First-principles data

Task: estimate the GGA-PBEsol result for the band of the rock of CH3 bonded to Si (mixed with the antisymmetric Si-C stretch of CH3 bonded to Si; the 3rd highest in wavenumber of 3 such; one mode per cell) at the reacting site after the step O-H* + SiMe3(NMe2) → O-SiMe2(NMe2)* + CH4 on amorphous SiO2 with a surface OH density of 4.1 nm⁻² (cell covering 1.5 square nanometres) (remark: such values missed their lab check in r2SCAN+rVV10; one small patch, and a learned potential made the glass; the product may have lower forms).
Answer: band position (harmonic approximation) 670 1/cm

Task: estimate the GGA-PBEsol result for the band of the Si-H stretch of SiH bonded to three Si (3 modes per cell) at the reacting site after the step SiH2Cl2(g) → SiHCl2* + H* (at two bonded surface atoms (bare Si and bare Si)) on otherwise H-covered Si(110) (1.3 nm² cell) (remark: the product may have lower forms).
Answer: intensity-weighted mean harmonic frequency 2097 1/cm

Q: What does PBEsol at r²SCAN's lattice give for C on the Si site (C_Si) in beta-Si3N4 (charge 0, Cs symmetry, local vibrational mode: the 3rd highest of 3, in a phonon gap) (remark: its lab check passed, but had no case like this; may lie within the host's longitudinal optical band)?
A: The harmonic wavenumber ν̃ is 785 1/cm.

Q: What does HSE06 at r²SCAN's lattice give for a pair made of C on the O site and Sn on the Hf site (C_O–Sn_Hf) in baddeleyite-type HfO2 (charge +2, at a 3-fold site of O, C1 symmetry, local vibrational mode: the highest of 3) (remark: its lab check passed, but had no case like this)?
A: The harmonic wavenumber ν̃ is 1148 1/cm.

Q: What does HSE06 at r²SCAN's lattice give for Ge on Al's site next to N on O's site in alpha-Al2O3 in R-3c (charge 0, C1 symmetry, local vibrational mode: the only one) (remark: its lab check passed, but had no case like this)?
A: The harmonic wavenumber ν̃ is 945 1/cm.